First-principles data

Calculations on MgZrO3 (space group I4/mcm) with SevenNet-0+D3(BJ) (machine-learned potential) yield a volume per atom of 12.7 A^3/atom.
With r2SCAN meta-GGA, we obtain for TiTaN (space group P3m1) an E<sub>form</sub> of -1.27 eV atom⁻¹.
Calculations on the (100) ZrTiAg surface (space group I4mm) (9.3 Å thick) with HSE06 hybrid DFT yield a calculated band gap of 0.00 eV.
Calculations on Pt<sub>Ni</sub> (5-fold site) in Sr<sub>2</sub>CuNi<sub>3</sub>Sb<sub>4</sub> (space group C222) (1-in-9 replacement) with HSE06 hybrid DFT yield an average DOS within approximately ±0.4 eV of the Fermi level of 0.377 states/eV per atom.
With r2SCAN meta-GGA, we obtain for Ag<sub>2</sub>ZnGeSe<sub>3</sub>Te (space group Amm2) a cell parameter a of 8.002 Å, a lattice constant b of 8.394 Å, a c of 12.56 Å, a crystallographic density D<sub>x</sub> of 5.656 g/cm3, a mean NN distance of 2.482 Å and a Zn–neighbour distance averaged over the 4 closest atoms of 2.537 Å.
Calculations on Ag<sub>2</sub>AlBO<sub>4</sub> (space group I-4) with GGA-PBEsol (remark: without LO-TO splitting) yield a top zone-centre optical mode of 893 1/cm.
Calculations on a neutral Nb-on-Mo antisite (next to 6 Nb and 2 Ti) in TiNb5Mo6 (space group Immm) (24-atom cell) with r2SCAN meta-GGA yield an average DOS within approximately ±0.4 eV of the Fermi level of 0.892 states/eV per atom.
Calculations on V<sub>Ru</sub>[0] in K<sub>2</sub>RuBr<sub>6</sub> (space group Fm-3m) (supercell size: 36 atoms) with r2SCAN meta-GGA yield a mean outward NN displacement Δr around the defect of 0.190 Å and a largest displacement of a host atom of 0.382 Å.
With SevenNet-0 (machine-learned potential), we obtain for KLiNb<sub>2</sub>O<sub>6</sub> (space group R3) an E<sub>form</sub> of -2.46 eV atom⁻¹.
With r2SCAN meta-GGA, we obtain for Zr3GeSi (space group Cmmm) an E<sub>form</sub> of -0.92 eV atom⁻¹.
Calculations on a neutral Te vacancy (site 2 of 3) in CdZn3STe3 (space group Pm) (32-atom cell, from the pure elements) with GGA-PBEsol yield a formation enthalpy of 3.05 eV.
Calculations on CoPt<sub>3</sub>Ni<sub>3</sub> (space group Imm2) with GGA-PBEsol yield an average DOS within approximately ±0.2 eV of the Fermi level of 1.227 states/eV per atom, a spin polarisation near the Fermi level of -57.04 %, a Voigt–Reuss–Hill shear modulus of 102.1 GPa, a polycrystalline Young's modulus (Hill) of 269.5 GPa, a largest atomic spin magnetic moment of 1.921 μ_B and a Poisson's ratio (Hill) of 0.320.
With r2SCAN meta-GGA, we obtain for the (110) BaAg<sub>3</sub>Sb<sub>2</sub> surface (space group C2/m) (4.4 Å thick) a CBM depth below vacuum of 3.15 eV.
With GGA-PBEsol, we obtain for the (101) surface of Ta3B2 (space group P4/mbm) (4.3 Å film) an average DOS within approximately ±0.2 eV of the Fermi level of 0.667 states/eV per atom.
Calculations on TiMnCo<sub>2</sub> (space group P4/mmm) with r2SCAN meta-GGA (remark: doubtful) yield a calculated band gap of 0.00 eV.
With MACE-MPA-0 (machine-learned potential), we obtain for Zr3In (space group P63/mmc) a Voigt–Reuss–Hill shear modulus of 35.92 GPa, a polycrystalline Young's modulus (Hill) of 96.00 GPa, an elastic constant C<sub>11</sub> of 134.7 GPa, an elastic constant C<sub>12</sub> of 88.76 GPa, an elastic constant C<sub>13</sub> of 62.48 GPa and an elastic constant C<sub>33</sub> of 184.1 GPa.
With GAM, we obtain for NbMo<sub>5</sub>Pt<sub>2</sub> (space group P-4m2) (remark: doubtful: it includes the strain energy of another functional's geometry) a ΔE<sub>mix</sub> vs. Pm-3n Mo<sub>3</sub>Pt and Pm-3n Nb<sub>3</sub>Pt of 2.949 meV per atom.
Calculations on the (11-20) surface of Cd4S3Te (space group R3m) (8.5 Å film) with BLYP+D3 (remark: doubtful: it includes the strain energy of another functional's geometry) yield an E<sub>surf</sub> of 0.55 J/m^2.
With GGA-PBEsol, we obtain for the (101) surface of PdSn4 (space group P4/nbm) (8.5 Å film) an average DOS within approximately ±0.2 eV of the Fermi level of 0.383 states/eV per atom.
Calculations on Cl<sub>S</sub> (next to 2 Pd and 1 Pt) in PtPdS<sub>4</sub> (space group C2/m) (1-in-24 replacement) with HISS yield a calculated maximum gap around the Fermi energy of 0.514 eV, a calculated energy gap between occupied and unoccupied states of 0.324 eV, a net spin magnetization integrated over the cell of 1 μ_B and a largest atomic spin magnetic moment of 0.294 μ_B.
With r2SCAN meta-GGA, we obtain for the (11-20) ZrMo<sub>2</sub>SiC<sub>4</sub> surface (space group P3m1) (5.1 Å thick) an E<sub>surf</sub> of 2.06 J/m^2.
With HISS, we obtain for the (010) Sc<sub>6</sub>Zn<sub>5</sub>Si surface (space group Cmmm) (14.0 Å thick) (remark: doubtful: it includes the strain energy of another functional's geometry) an E<sub>surf</sub> of 1.56 J/m^2.
Calculations on KTi3O6 (space group No. 11) with GGA-PBEsol yield an E<sub>form</sub> of -2.90 eV atom⁻¹.
With GGA-PBEsol, we obtain for K3NaO2 (space group P-3m1) (remark: doubtful) a direction-averaged hole mass m<sub>h</sub> (harmonic mean) of 5.188 m₀.